DFT results

crystal; space group; case; functional; result
strontium defect in Al6Ga30N36; -; -; VASP (PBE+U); "defect level position above E_v 1.084 eV; log₁₀ C_p -7.60 cm³/s; deep-level transient spectroscopy (DLTS) peak temperature 503 K; coefficient of radiative electron capture 0.113 10⁻¹³ cm³/s"
trigonal Pb2SCl2; P-3m1; (0001) slab; r²SCAN+rVV10; surface energy per unit area 0.1 J/m²
monoclinic RbK3Se4; C2; -; r²SCAN+rVV10; "density 3.17 g/cm^3; E_compound − E_competing phases 30 meV per atom; cohesive energy per atom 2.88 eV per atom"
tetragonal BaLu2NiO5; P4/mbm; -; r²SCAN; magnetic moment 0.0 μB/atom
rhombohedral NaMgAlH6; R3; -; r²SCAN; magnetic moment 0.0 μB/atom
Ge:Ga (N_Ga = 10^20.4 cm⁻³, T_growth = 900 °C); -; -; HSE (25% exact exchange in Si, 33% in Ge) defect energies with mass action; log₁₀ of the solubility C_sol in cm⁻³ 20.72
tetragonal SrLa2S3F2; P4/nmm; -; r²SCAN, with faces that PET-OMat relaxed and DFT didn't; E_f of a 5 nm particle (ML-relaxed slabs, no DFT relaxation) -3.084 eV per atom
orthorhombic InBr (indium monobromide); Cmcm; (010) slab; r²SCAN+rVV10; surface energy per unit area 0.2 J/m²
ThPt; Pm-3m; -; GGA-PBE; enthalpy of formation -1.0 eV per atom
SiO2: α-quartz with 1 N and 1 O added, structure 6a3285; -; -; our DFT code (PBEsol); energy referenced to the starting point -3.49 eV
orthorhombic GeF2 (germanium(II) fluoride); P2_12_12_1; -; HSE06; calculated VBM–CBM gap 5.2 eV
cubic Be4TeSe3; P-43m; -; HSE06; calculated VBM–CBM gap 2.8 eV
Ge–35% Si alloy with gallium doping of 10^20.37 cm⁻³, grown at 850 °C under a hydrogen partial pressure of 10^−1.5 bar and post-annealed at 650 °C; -; -; VASP (PBEsol with hybrid band edges); "decimal logarithm of the hole number density per cubic centimetre 20.37; acceptor binding energy 0.0204 eV"
orthorhombic Ag3PSe4; Pmn2_1; hydrogen in an interstitial position; r²SCAN, against HSE06's band edges; "defect donor level below the conduction band edge 0.60 eV; acceptor level of interstitial hydrogen above the valence-band maximum 0.80 eV; depth ΔE of the deepest defect level from the closer of E_c and E_v 0.60 eV"
4H-SiC:Al ([Al] = 10^18 cm⁻³, growth temperature 1900 °C, anion share 0.8); -; -; VASP (PBEsol with hybrid band edges); "decimal logarithm of the hole number density per cubic centimetre 15.88; log10 of the compensating charge density in e/cm³ 14.26; log₁₀ of the solubility C_sol in cm⁻³ 19.93; dopant supersaturation -1.39 eV"
Cu/Ni(111) surface (T = 220 °C, p = 100 Pa); -; -; RPBE; "energy change of the most favourable swap with the second atomic layer 0.28 eV; O + H reaction barrier 1.10 eV; activation barrier for OH + H 0.97 eV"